DFT results

When CuAl2 (θ phase) (211) twin boundary with Ag on Cu sites (one solute per 0.74 nm² of GB, occupying the most loosely packed Cu site) is calculated with r²SCAN (remark: not checked against measurements), the ΔE_seg from a substitutional site in bulk CuAl2 (negative = attractive) is -0.12 eV.